Ag$_3$SO$_4$F (space group P$\bar{4}$3m) by DFT (PBEsol) → electron effective mass m* 0.41 m₀